DFT results

- uncharged aqueous species [Si(C2H3O2)(OH)3], tetrahedral, singlet, ligand bound by 1 carboxyl O; ligand, in any protonation state: acetate: B3LYP-D4/C-PCM with no outer waters internuclear distance between the most positively charged H and the O bonded to it 0.969 Å, vibrational zero-point energy 245.2 kJ mol⁻¹, coordination number of the Si center 4
- hydrated C3H6NO3⁻ ion in solution, singlet, protonated at alcohol O; ligand, in any protonation state: L-serinate: B3LYP-D4/C-PCM with no outer waters internuclear distance between the most positively charged H and the O bonded to it 0.977 Å, vibrational zero-point energy 261.7 kJ mol⁻¹
- [Y(C2H4NO2)(H2O)6]²⁺ in aqueous solution, dodecahedral, singlet, ligand bound by 1 amine N and 1 carboxyl O; ligand, in any protonation state: glycinate: B3LYP-D4/C-PCM with no outer waters internuclear distance between the most positively charged H and the O bonded to it 0.970 Å, vibrational zero-point energy 561.2 kJ mol⁻¹, coordination number of the Y center 8
- uncharged aqueous species [Ru(C4H3O6)(H2O)3], octahedral, doublet, ligand bound by 1 alcohol O and 2 carboxyl O, protonated at alcohol O; ligand, in any protonation state: L-tartrate: B3LYP-D4/C-PCM with no outer waters internuclear distance between the most positively charged H and the O bonded to it 0.972 Å, vibrational zero-point energy 412.0 kJ mol⁻¹, coordination number of the Ru center 6
- uncharged aqueous species [Zn(C2H4NO2)(OH)(H2O)3], octahedral, singlet, ligand bound by 1 amine N and 1 carboxyl O; ligand, in any protonation state: glycinate: B3LYP-D4/C-PCM with no outer waters internuclear distance between the most positively charged H and the O bonded to it 0.971 Å, vibrational zero-point energy 401.5 kJ mol⁻¹, coordination number of the Zn center 6
- [Ru(HPO4)(H2O)5]+ in aqueous media, octahedral, doublet, ligand bound by 1 phosphoryl O, protonated at phosphoryl O; ligand, in any protonation state: phosphate: B3LYP-D4/C-PCM with no outer waters internuclear distance between the most positively charged H and the O bonded to it 0.974 Å, vibrational zero-point energy 409.5 kJ mol⁻¹, coordination number of the Ru center 6
- uncharged aqueous species [Ba(C4H4O6)(H2O)7], distorted bicapped square antiprismatic, singlet, ligand bound by 2 alcohol OH and 1 carboxyl O, protonated at coordinated alcohol O ×2; ligand, in any protonation state: L-tartrate: B3LYP-D4/C-PCM with no outer waters internuclear distance between the most positively charged H and the O bonded to it 0.970 Å, vibrational zero-point energy 672.4 kJ mol⁻¹, coordination number of the Ba center 10.0
- aqueous [Mg(NO3)(H2O)5]⁺, octahedral, singlet, ligand bound by 1 O; ligand, in any protonation state: nitrate: B3LYP-D4/C-PCM with no outer waters internuclear distance between the most positively charged H and the O bonded to it 0.970 Å, vibrational zero-point energy 361.3 kJ mol⁻¹, coordination number of the Mg center 6
- [SnF(OH)4(H2O)]⁻(aq), octahedral, singlet: B3LYP-D4/C-PCM with no outer waters internuclear distance between the most positively charged H and the O bonded to it 0.972 Å, vibrational zero-point energy 202.3 kJ mol⁻¹, coordination number of the Sn center 6
- [Cd(CH2N5)(H2O)5]+ in aqueous media, distorted octahedral, singlet, ligand bound by 1 ring N; ligand, in any protonation state: 5-aminotetrazolate: B3LYP-D4/C-PCM with no outer waters internuclear distance between the most positively charged H and the O bonded to it 0.972 Å, vibrational zero-point energy 457.3 kJ mol⁻¹, coordination number of the Cd center 6
- uncharged aqueous species [Hf(C2H4NO2)2(OH)2(H2O)], pentagonal bipyramidal, singlet, ligand bound by 2 amine N and 2 carboxyl O; ligand, in any protonation state: glycinate: B3LYP-D4/C-PCM with no outer waters internuclear distance between the most positively charged H and the O bonded to it 0.971 Å, vibrational zero-point energy 495.4 kJ mol⁻¹, coordination number of the Hf center 7
- aqueous [Ge(H2PO4)2(OH)2(H2O)], trigonal bipyramidal, singlet, ligand bound by 2 phosphoryl O, protonated at phosphoryl O ×4; ligand, in any protonation state: phosphate: B3LYP-D4/C-PCM with no outer waters internuclear distance between the most positively charged H and the O bonded to it 0.974 Å, vibrational zero-point energy 348.3 kJ mol⁻¹, coordination number of the Ge center 5